First-principles data

Q: What does transition-state theory on r2SCAN+rVV10 give for the reaction MoCl5 → MoCl4* + Cl* at a full inhibitor layer of pivalic acid (bound by tBuCOOH → C5H9O* + O* + ½ H2; 2.6 per nm²) on bare Mo(110) surface (surface cell area 1.54 nm², p = 10 Pa) (remark: not checked against measurements; from a constrained structure, not a true saddle; other bonds change too; the inhibitors move aside, over an unknown barrier; the top may be a constrained point on the way into the layer; with estimated vibrations)?
A: The log10 of the back-reaction rate constant in s⁻¹ at 400 °C is 3.2.

Task: estimate the transition-state theory on optB88-vdW//r2SCAN+rVV10 result for the reaction [C6H13S]* + HfCl4 → Cl* + [C6H13S]HfCl3 at a full inhibitor layer of hexanethiol (bound by HexSH + OH* → C6H13S* + H2O; 4.2 per nm²) on amorphous HfO2 with 6.7 OH/nm² (surface cell area 1.19 nm², p = 10 Pa) (remark: not checked against measurements; from a constrained structure, not a true saddle; in the adsorbed product the ligand only bridges to the surface; one patch of a glass that a learned potential made; other bonds change too; the top may be a constrained point on the way into the layer; with estimated vibrations).
Answer: log10 of the back-reaction rate constant in s⁻¹ at 250 °C 7.3

Q: What does transition-state theory on rev-vdW-DF2//r2SCAN+rVV10 give for the reaction [C5H7O2]* + MoCl5 → Cl* + [C5H7O2]MoCl4* at a full inhibitor layer of acetylacetone (enol) (bound by Hacac → C5H7O2* + ½ H2; 2.7 per nm²) on bare W(110) surface (surface cell area 1.48 nm², p = 10 Pa) (remark: not checked against measurements; a lower path may exist; from a constrained structure, not a true saddle; other bonds change too; the top may be a constrained point on the way into the layer; with estimated vibrations)?
A: The log10 of the back-reaction rate constant in s⁻¹ at 400 °C is 5.0.

Task: estimate the transition-state theory on HSE06-D3(BJ)//r2SCAN+rVV10 result for the reaction O-H* + RuO4 → O-RuO3(OH)* on amorphous SiO2 with 4.1 OH/nm² (surface cell area 1.45 nm², p = 10 Pa) (remark: r2SCAN+rVV10 missed its lab check on sticking probabilities; its electronic state is in doubt; one patch of a glass that a learned potential made; the slab has a lower form).
Answer: log10 of the back-reaction rate constant in s⁻¹ at 250 °C 11.7

Q: What does transition-state theory on r2SCAN+rVV10 give for the reaction HfCl4 → HfCl3* + Cl* at a full inhibitor layer of butanethiol (bound by BuSH → C4H9S* + ½ H2; 6.1 per nm²) on bare Cu(111) surface (surface cell area 1.48 nm², p = 10 Pa) (remark: not checked against measurements; a higher saddle may lie on the way; a product has no bond to the surface, and might desorb; an inhibitor lifts off the surface, over an unknown barrier; includes a rearrangement of the surface; the inhibitors move aside, over an unknown barrier; with estimated vibrations)?
A: The log10 of the back-reaction rate constant in s⁻¹ at 250 °C is -2.6.

Task: estimate the transition-state theory on r2SCAN+rVV10 result for the reaction HfCl4 → HfCl3* + Cl* at a full inhibitor layer of acetylacetone (enol) (bound by Hacac → C5H7O2* + ½ H2; 2.5 per nm²), less one molecule per cell, on bare Ru(0001) surface (surface cell area 1.57 nm², p = 10 Pa) (remark: not checked against measurements; with estimated vibrations).
Answer: log10 of the back-reaction rate constant in s⁻¹ at 250 °C 6.9 and log10 of the probability of reaction per gas-surface collision at 250 °C 0.0

Task: estimate the transition-state theory on r2SCAN+rVV10 result for the reaction O-H* + HfI4 → O-HfI3* + HI on β-Si3N4(0001) with 6.0 OH and 6.0 NH per nm² (1.50 nm² cell, gas at 10 Pa) (remark: this method missed its lab check on sticking probabilities; a lower path may exist; the slab has a lower form).
Answer: log10 of the back-reaction rate constant in s⁻¹ at 250 °C 3.7 and log10 of the probability of reaction per gas-surface collision at 250 °C -5.6

Task: estimate the transition-state theory on rev-vdW-DF2//r2SCAN+rVV10 result for the reaction MoCp2H2 → C10H11Mo* + H* (by C-H scission; MoCp2H2 = bis(cyclopentadienyl)dihydridomolybdenum) on bare Pt(111) (1.07 nm² cell, gas at 10 Pa) (remark: this method missed its lab check on sticking probabilities; its electronic state is in doubt; with estimated vibrations).
Answer: log10 of the back-reaction rate constant in s⁻¹ at 250 °C 2.8 and log10 of the probability of reaction per gas-surface collision at 250 °C 0.0

Task: estimate the transition-state theory on rev-vdW-DF2//r2SCAN+rVV10 result for the reaction MoF6 → MoF5* + F* at a full inhibitor layer of acetylacetone (enol) (bound by Hacac → C5H7O2* + ½ H2; 3.4 per nm²) on bare (100) face of TiN (surface cell area 1.78 nm², p = 10 Pa) (remark: not checked against measurements; a product has no bond to the surface, and might desorb; each molecule is taken to wait as the bound ion; from a constrained structure, not a true saddle; its electronic state is in doubt; the top may be a constrained point on the way into the layer; with estimated vibrations).
Answer: log10 of the back-reaction rate constant in s⁻¹ at 400 °C -1.4

Q: What does transition-state theory on rev-vdW-DF2//r2SCAN+rVV10 give for the reaction O-H* + Hf(MeCp)2Me2 → O-Hf(MeCp)2Me* + CH4 (Hf(MeCp)2Me2 = dimethylbis(methylcyclopentadienyl)hafnium) on amorphous Al2O3 with 7.2 OH/nm² (surface cell area 2.22 nm², p = 10 Pa) (remark: this method missed its lab check on sticking probabilities; one patch of a glass that a learned potential made; the slab has a lower form)?
A: The log10 of the back-reaction rate constant in s⁻¹ at 250 °C is -8.5 and the log10 of the probability of reaction per gas-surface collision at 250 °C is -1.3.

Q: What does transition-state theory on optB88-vdW//r2SCAN+rVV10 give for the reaction O-H* + RuO4 → O-RuO3(OH)* on 4H-SiC(0001), with one OH on each top Si atom (0.98 nm² cell, gas at 10 Pa) (remark: r2SCAN+rVV10 missed its lab check on sticking probabilities; a higher saddle may lie on the way; on the hexagonally stacked one of this polytype's two terraces; the path was followed in a higher electronic state)?
A: The log10 of the back-reaction rate constant in s⁻¹ at 250 °C is 11.1.